Simulation summary

Task: estimate the r²SCAN result for rhombohedral RuPt₂AgRh₄ intermetallic (R3̄m).
Answer: cell volume per atom 15.0 Å^3/atom

Q: What does r²SCAN give for Pr2Zr2O5S2 (I4/mmm) (remark: doubtful: the cell isn't fully relaxed)?
A: The cell volume per atom is 17.6 Å^3/atom.

Task: estimate the PBEsol result for tetragonal tin lead selenide (Sn₄PbSe₅) (I4/m) (under uniaxial strain of +2.4% in the [100] direction).
Answer: cell volume per atom 27.2 Å^3/atom

Q: What does HSE06 give for tetragonal Zn₈Pb intermetallic (I4/mmm)?
A: The cell volume per atom is 17.3 Å^3/atom.